Computed values

Compound; Space group; System; Method; Remark; Result
α-V2Zn3O8; -; -; LDA; doubtful: it includes the strain energy of another functional's geometry; E_f -2.22 eV atom⁻¹
orthorhombic In2NAs (110) surface; Pmc21; 13.5 Å film; r²SCAN; -; conduction band minimum below the vacuum level 4.67 eV